Computed values

Q: What does r2SCAN meta-GGA give for an O atom (bonded to 3 Ga; 3.39 Å from the defect) at interstitial H (charge -1; as H on metal; nearest metals Zn at 1.7 Å, In at 1.9 Å, Ga at 2.9 Å, In at 3.1 Å and Ga at 3.5 Å) in a-InGaZnO<sub>4</sub> (cooling rate 270 K/ps) (remark: not checked against measurements; a learned potential made the glass; usually not the lowest form at this charge; includes a lasting rearrangement of the glass; without the cell's charged background, about 0.2 eV higher per unit of positive charge; with the core hole its sign may differ)?
A: The initial-state chemical shift of the O 1s binding energy from its mean in the defect-free film is 0.65 eV and the initial-state O 1s core-level binding energy shift relative to the same atom in the defect-free structure is 0.05 eV.